We ran DFT-LDA on ZnIn2S4 (Fd-3m, no. 227) (uniaxially strained by -1.6% along [111]) and found that its energy relative to the unstrained cell is 1.974 meV/atom and its uniaxial stress, positive in tension is -1.829 GPa. We ran SevenNet-l3i5 (machine-learned potential) on RuPd2Ni3Si3 (Amm2, no. 38) ((001) biaxial strain, ε = -1.5%) and found that its energy relative to the unstrained cell is 3.795 meV/atom and its mean in-plane stress, positive in tension is -3.249 GPa. When anatase TiO2 (I41/amd, no. 141) ((001) biaxial strain, ε = +2.4%) is calculated with DFT (PBE), the energy relative to the unstrained cell is 10.74 meV/atom and the mean in-plane stress, positive in tension is 6.349 GPa. We ran DFT (PBE) on Sn4SSeTe2 (P2/m) (+3% biaxial strain in the (001) plane, other dimensions held) and found that its energy relative to the unstrained cell is 14.40 meV/atom and its mean in-plane stress, positive in tension is 2.632 GPa. When In3Sn2 (Fmmm, no. 69) ((001) biaxial strain, ε = +1.6%) is calculated with DFT (PBEsol) (remark: doubtful), the energy relative to the unstrained cell is 1.580 meV/atom. When RuPdNi2Ge4 (Pm, no. 6) (ε_biax = +2.25% in the (100) plane, all other strains zero) is calculated with MACE-MPA-0 (machine-learned potential), the energy relative to the unstrained cell is 11.44 meV/atom and the mean in-plane stress, positive in tension is 5.172 GPa. We ran DFT (PBEsol) on Li3SbO4 (I4/mmm, no. 139) ((001) biaxial strain, ε = +1.6%) and found that its energy relative to the unstrained cell is 4.227 meV/atom and its mean in-plane stress, positive in tension is 4.799 GPa. We ran MACE-MPA-0 (machine-learned potential) on a sheet of GeBiSbS4 (+0.5% biaxial strain in its plane) and found that its energy relative to the unstrained cell is 0.317 meV/atom and its mean in-plane stress, positive in tension is 0.519 N/m. We ran PET-MAD-S 1.6 (machine-learned potential) on MgSiO3 perovskite (+1.5% uniaxial deformation along [100], cell otherwise fixed) and found that its energy relative to the unstrained cell is 2.941 meV/atom and its uniaxial stress, positive in tension is 7.569 GPa. We ran GFN1-xTB (tight binding) on Co3Ni2Si10 (Immm, no. 71) ((100) biaxial strain, ε = -1%) and found that its energy relative to the unstrained cell is 1.623 meV/atom and its mean in-plane stress, positive in tension is -1.875 GPa. When Sc2InGaO6 (R3, no. 146) ((0001) biaxial strain, ε = +1%) is calculated with MACE-MPA-0 (machine-learned potential), the energy relative to the unstrained cell is 2.428 meV/atom and the mean in-plane stress, positive in tension is 3.260 GPa. When Ge3N2P2 (Pm) (+1% biaxial strain in the (001) plane) is calculated with SevenNet-0 (machine-learned potential), the energy relative to the unstrained cell is 0.891 meV/atom and the mean in-plane stress, positive in tension is 0.806 GPa. We ran PET-OMat-S (machine-learned potential) on HfZr2TiO8 (C222, no. 21) (uniaxially strained by -0.8% along [001]) and found that its energy relative to the unstrained cell is 0.320 meV/atom and its uniaxial stress, positive in tension is -0.960 GPa. We ran GFN1-xTB (tight binding) on In4Ga3AlN8 (P-4, no. 81) (ε_biax = +3% in the (001) plane, all other strains zero) and found that its energy relative to the unstrained cell is 15.09 meV/atom and its mean in-plane stress, positive in tension is 5.110 GPa. We ran MACE-MPA-0 (machine-learned potential) on In4PAs2Sb (Pm, no. 6) ((001) biaxial strain, ε = +1.5%) and found that its energy relative to the unstrained cell is 4.044 meV/atom and its mean in-plane stress, positive in tension is 1.398 GPa. When 2H-InAs ((11-20) biaxial strain, ε = +1%) is calculated with GFN1-xTB (tight binding), the energy relative to the unstrained cell is 1.297 meV/atom and the mean in-plane stress, positive in tension is 0.763 GPa.